compound & symmetry & method & lowest optical phonon frequency at Γ (imaginary shown as negative) [cm-1] \\
\hline
ScVGe2Si2 & Amm2 & MACE-MPA-0 (machine-learned potential) & 95.39 \\